Task: estimate the SevenNet-0 (machine-learned potential) result for trigonal Sr2PdPtO6 in P312, #149.
Answer: volume 15.9 Å³ per atom